DFT results

[r2SCAN+rVV10] Y on N's site in free-standing monolayer h-BN (remark: the same atoms are lower as another defect; the conduction band edge is a weakly bound state; such values missed their lab check): E_CBM - E(0/+1) = 3.58 eV
[HISS] substitutional N at the O site in low-density amorphous InGaZnO4 (ρ = 4.75 g/cm³), O site originally coordinated by Ga (1.80 Å) and two Zn (1.91 and 2.10 Å) (remark: a learned potential made the glass; not checked against measurements, and a related check on crystals missed; one site in one model): E_CBM - E(-1/+1) = 1.30 eV, E(-1/+1) - E_VBM = 2.29 eV
[HSE06] O-site N dopant in amorphous InGaZnO (In/Ga/Zn = 1/2/1), at an O position whose bonds measured 1.82 and 1.87 Å to Ga and 2.08 Å to In before the defect was introduced (remark: a learned potential made the glass; not checked against measurements, and a related check on crystals missed; the RPA puts such levels lower in energy; one site in one model): E_CBM - E(-1/+1) = 1.13 eV
[HSE06 (relaxed in HSE06)] interstitial hydrogen in amorphous indium gallium zinc oxide (In:Ga:Zn = 1:1:4), mean of the values at the individual sites (remark: a learned potential made the glass; not checked against measurements; the RPA puts such levels lower in energy; some of its traps are shallow in r2SCAN, and may ionise in a larger cell): E_CBM - E(-1/+1) = -0.56 eV, E_CBM − ε(+1/-1), with any energy-lowering hop made in each charge state = -0.58 eV
[HSE06] F on O's site in amorphous In-Ga-Zn oxide (In:Ga:Zn = 2:2:1), at an O site originally bonded to Zn at 1.98 Å, Zn at 1.99 Å, In at 2.13 Å, In at 2.33 Å (remark: a learned potential made the glass; not checked against measurements; one site in one model): E_CBM - E(-1/+1) = -0.35 eV
[HISS] V_O in a-In-Zn-O (In:Zn = 1:5), 150-atom supercell, sample 1 (remark: a learned potential made the glass; not checked against measurements; corrected for the glass's own relaxation): thermodynamic (+2/0) level measured downwards from the conduction band minimum, with the site optimized separately for each charge state = 0.08 eV
[HSE06] Cl on O's site in amorphous In-Ga-Zn oxide (In:Ga:Zn = 1:3:6), at an O site originally bonded to Ga at 1.84 Å, Zn at 1.99 Å, Zn at 2.01 Å, Zn at 2.07 Å (remark: a learned potential made the glass; not checked against measurements; one site in one model): E_CBM - E(-1/+1) = -0.63 eV
[HSE06 (relaxed in HSE06)] interstitial O in amorphous In-Ga-Zn oxide (In:Ga:Zn = 1:1:2), at a site where it rests at charge 0 as a peroxide ion, with O bonded to In at 2.17 Å, Zn at 2.25 Å, In at 2.31 Å, and O bonded to Zn at 1.95 Å, In at 2.12 Å (remark: a learned potential made the glass; not checked against measurements, and a related check on crystals missed; one site in one model): E_CBM - E(-1/0) = 1.05 eV, E_CBM - E(-2/-1) = 1.40 eV, E(-2/0) - E_VBM = 1.28 eV, E(-1/0) - E_VBM = 1.46 eV, E(-2/-1) - E_VBM = 1.11 eV